{"formula": "SrHI", "sg": "P4/nmm, tetragonal", "xc": "G0W0 from r²SCAN (with r²SCAN's spin-orbit coupling added)", "calculated smallest direct gap from G0W0 with spin-orbit coupling [eV]": 5.27, "calculated direct QP gap minus fundamental QP gap (G_0W_0, SOC included) [eV]": 0.18}
{"formula": "Na2AgSb", "sg": "Cmcm, orthorhombic", "xc": "G0W0 from r²SCAN (with r²SCAN's spin-orbit coupling added)", "calculated smallest direct gap from G0W0 with spin-orbit coupling [eV]": 1.36, "calculated direct QP gap minus fundamental QP gap (G_0W_0, SOC included) [eV]": 0.09}
{"formula": "KIO3", "sg": "R3c, rhombohedral", "xc": "G0W0 from r²SCAN (with r²SCAN's spin-orbit coupling added)", "calculated smallest direct gap from G0W0 with spin-orbit coupling [eV]": 5.04, "calculated direct QP gap minus fundamental QP gap (G_0W_0, SOC included) [eV]": 0.00}
{"formula": "HgAl2O4", "sg": "Fd-3m, cubic", "xc": "G0W0 from r²SCAN (with r²SCAN's spin-orbit coupling added)", "calculated smallest direct gap from G0W0 with spin-orbit coupling [eV]": 3.58, "calculated direct QP gap minus fundamental QP gap (G_0W_0, SOC included) [eV]": 0.00}
{"formula": "Na2MgSnTe4", "sg": "I-42m, tetragonal", "xc": "G0W0 from r²SCAN (with r²SCAN's spin-orbit coupling added)", "calculated smallest direct gap from G0W0 with spin-orbit coupling [eV]": 2.02, "calculated direct QP gap minus fundamental QP gap (G_0W_0, SOC included) [eV]": 0.00}
{"formula": "Cs2P2S6", "sg": "Immm, orthorhombic", "xc": "G0W0 from r²SCAN (with r²SCAN's spin-orbit coupling added)", "calculated smallest direct gap from G0W0 with spin-orbit coupling [eV]": 3.96, "calculated direct QP gap minus fundamental QP gap (G_0W_0, SOC included) [eV]": 0.00}
{"formula": "rocksalt TlBr", "sg": "Fm-3m, cubic", "xc": "G0W0 from r²SCAN (with r²SCAN's spin-orbit coupling added)", "calculated smallest direct gap from G0W0 with spin-orbit coupling [eV]": 3.22, "calculated direct QP gap minus fundamental QP gap (G_0W_0, SOC included) [eV]": 0.00}
{"formula": "BaSe2", "sg": "C2/c, monoclinic", "xc": "G0W0 from r²SCAN (with r²SCAN's spin-orbit coupling added)", "calculated smallest direct gap from G0W0 with spin-orbit coupling [eV]": 2.13, "calculated direct QP gap minus fundamental QP gap (G_0W_0, SOC included) [eV]": 0.09}
{"formula": "CaSbS2I", "sg": "C2/m, monoclinic", "xc": "G0W0 from r²SCAN (with r²SCAN's spin-orbit coupling added)", "calculated smallest direct gap from G0W0 with spin-orbit coupling [eV]": 2.23, "calculated direct QP gap minus fundamental QP gap (G_0W_0, SOC included) [eV]": 0.03}
{"formula": "K2Se3", "sg": "Cmc2_1, orthorhombic", "xc": "G0W0 from r²SCAN (with r²SCAN's spin-orbit coupling added)", "calculated smallest direct gap from G0W0 with spin-orbit coupling [eV]": 2.15, "calculated direct QP gap minus fundamental QP gap (G_0W_0, SOC included) [eV]": 0.08}
{"formula": "Hg2MoO4", "sg": "Cmcm, orthorhombic", "xc": "G0W0 from r²SCAN (with r²SCAN's spin-orbit coupling added)", "calculated smallest direct gap from G0W0 with spin-orbit coupling [eV]": 3.83, "calculated direct QP gap minus fundamental QP gap (G_0W_0, SOC included) [eV]": 0.00}
{"formula": "PbZrS3", "sg": "Pnma, orthorhombic", "xc": "G0W0 from r²SCAN (with r²SCAN's spin-orbit coupling added)", "calculated smallest direct gap from G0W0 with spin-orbit coupling [eV]": 1.76, "calculated direct QP gap minus fundamental QP gap (G_0W_0, SOC included) [eV]": 0.18}
{"formula": "NbSe2S2", "sg": "P-1, triclinic", "xc": "G0W0 from r²SCAN (with r²SCAN's spin-orbit coupling added)", "calculated smallest direct gap from G0W0 with spin-orbit coupling [eV]": 1.63, "calculated direct QP gap minus fundamental QP gap (G_0W_0, SOC included) [eV]": 0.52}
{"formula": "WSiSe4", "sg": "Pca2_1, orthorhombic", "xc": "G0W0 from r²SCAN (with r²SCAN's spin-orbit coupling added)", "calculated smallest direct gap from G0W0 with spin-orbit coupling [eV]": 1.78, "calculated direct QP gap minus fundamental QP gap (G_0W_0, SOC included) [eV]": 0.00}
{"formula": "Cs2RbKI4", "sg": "Pmm2, orthorhombic", "xc": "G0W0 from r²SCAN (with r²SCAN's spin-orbit coupling added)", "calculated smallest direct gap from G0W0 with spin-orbit coupling [eV]": 5.91, "calculated direct QP gap minus fundamental QP gap (G_0W_0, SOC included) [eV]": 0.00}
{"formula": "LiBeP", "sg": "P4/nmm, tetragonal", "xc": "G0W0 from r²SCAN (without spin-orbit coupling, for such light atoms)", "calculated smallest direct gap from G0W0 with spin-orbit coupling [eV]": 2.62, "calculated direct QP gap minus fundamental QP gap (G_0W_0, SOC included) [eV]": 0.45}
{"formula": "K2TlAsS3", "sg": "P213", "xc": "G0W0 from r²SCAN (with r²SCAN's spin-orbit coupling added)", "calculated smallest direct gap from G0W0 with spin-orbit coupling [eV]": 3.75, "calculated direct QP gap minus fundamental QP gap (G_0W_0, SOC included) [eV]": 0.10}
{"formula": "BaNH", "sg": "Pnma, orthorhombic", "xc": "G0W0 from r²SCAN (with r²SCAN's spin-orbit coupling added)", "calculated smallest direct gap from G0W0 with spin-orbit coupling [eV]": 2.93, "calculated direct QP gap minus fundamental QP gap (G_0W_0, SOC included) [eV]": 0.00}
{"formula": "Li3LuBi2S6", "sg": "P-3m1", "xc": "G0W0 from r²SCAN (with r²SCAN's spin-orbit coupling added)", "calculated smallest direct gap from G0W0 with spin-orbit coupling [eV]": 1.70, "calculated direct QP gap minus fundamental QP gap (G_0W_0, SOC included) [eV]": 0.03}
{"formula": "KGeSiH", "sg": "P6_3mc, hexagonal", "xc": "G0W0 from r²SCAN (with r²SCAN's spin-orbit coupling added)", "calculated smallest direct gap from G0W0 with spin-orbit coupling [eV]": 2.52, "calculated direct QP gap minus fundamental QP gap (G_0W_0, SOC included) [eV]": 0.12}
{"formula": "CsGeAs3O6", "sg": "R3m, rhombohedral", "xc": "G0W0 from r²SCAN (with r²SCAN's spin-orbit coupling added)", "calculated smallest direct gap from G0W0 with spin-orbit coupling [eV]": 4.51, "calculated direct QP gap minus fundamental QP gap (G_0W_0, SOC included) [eV]": 0.31}
{"formula": "SbSiTe3", "sg": "R-3, rhombohedral", "xc": "G0W0 from r²SCAN (with r²SCAN's spin-orbit coupling added)", "calculated smallest direct gap from G0W0 with spin-orbit coupling [eV]": 0.79, "calculated direct QP gap minus fundamental QP gap (G_0W_0, SOC included) [eV]": 0.00}
{"formula": "NaSnAs", "sg": "P6_3mc, hexagonal", "xc": "G0W0 from r²SCAN (with r²SCAN's spin-orbit coupling added)", "calculated smallest direct gap from G0W0 with spin-orbit coupling [eV]": 1.53, "calculated direct QP gap minus fundamental QP gap (G_0W_0, SOC included) [eV]": 0.35}
{"formula": "TlBiMo2O8", "sg": "Pccm", "xc": "G0W0 from r²SCAN (with r²SCAN's spin-orbit coupling added)", "calculated smallest direct gap from G0W0 with spin-orbit coupling [eV]": 3.72, "calculated direct QP gap minus fundamental QP gap (G_0W_0, SOC included) [eV]": 0.00}
{"formula": "PbZrO3", "sg": "Pnma, orthorhombic", "xc": "G0W0 from r²SCAN (with r²SCAN's spin-orbit coupling added)", "calculated smallest direct gap from G0W0 with spin-orbit coupling [eV]": 3.71, "calculated direct QP gap minus fundamental QP gap (G_0W_0, SOC included) [eV]": 0.03}
{"formula": "Cd5Te4Cl2", "sg": "P-4m2, tetragonal", "xc": "G0W0 from r²SCAN (with r²SCAN's spin-orbit coupling added)", "calculated smallest direct gap from G0W0 with spin-orbit coupling [eV]": 1.69, "calculated direct QP gap minus fundamental QP gap (G_0W_0, SOC included) [eV]": 0.01}
{"formula": "Ba2Ca2P2O", "sg": "I4/mmm", "xc": "G0W0 from r²SCAN (with r²SCAN's spin-orbit coupling added)", "calculated smallest direct gap from G0W0 with spin-orbit coupling [eV]": 1.45, "calculated direct QP gap minus fundamental QP gap (G_0W_0, SOC included) [eV]": 0.00}
{"formula": "demicheleite-(I) (BiSI)", "xc": "G0W0 from r²SCAN (with r²SCAN's spin-orbit coupling added)", "calculated smallest direct gap from G0W0 with spin-orbit coupling [eV]": 1.92, "calculated direct QP gap minus fundamental QP gap (G_0W_0, SOC included) [eV]": 0.03}
{"formula": "CaHI", "sg": "P4/nmm, tetragonal", "xc": "G0W0 from r²SCAN (with r²SCAN's spin-orbit coupling added)", "calculated smallest direct gap from G0W0 with spin-orbit coupling [eV]": 5.67, "calculated direct QP gap minus fundamental QP gap (G_0W_0, SOC included) [eV]": 0.60}
{"formula": "Ba5H2O2I4", "sg": "Cmcm, orthorhombic", "xc": "G0W0 from r²SCAN (with r²SCAN's spin-orbit coupling added)", "calculated smallest direct gap from G0W0 with spin-orbit coupling [eV]": 5.54, "calculated direct QP gap minus fundamental QP gap (G_0W_0, SOC included) [eV]": 0.00}
{"formula": "RbBr3", "sg": "Cmc2_1, orthorhombic", "xc": "G0W0 from r²SCAN (with r²SCAN's spin-orbit coupling added)", "calculated smallest direct gap from G0W0 with spin-orbit coupling [eV]": 4.52, "calculated direct QP gap minus fundamental QP gap (G_0W_0, SOC included) [eV]": 0.06}
{"formula": "Li2CdGeO4", "sg": "I-42m, tetragonal", "xc": "G0W0 from r²SCAN (with r²SCAN's spin-orbit coupling added)", "calculated smallest direct gap from G0W0 with spin-orbit coupling [eV]": 4.91, "calculated direct QP gap minus fundamental QP gap (G_0W_0, SOC included) [eV]": 0.19}